Computed values

4H-carborundum, substitutional W on the Si site (WSi), 4H, Si(k) site, neutral charge state, 2 unpaired electrons / DFT (r2SCAN) / off-centre shift of tungsten relative to the lattice site 0.10 angstrom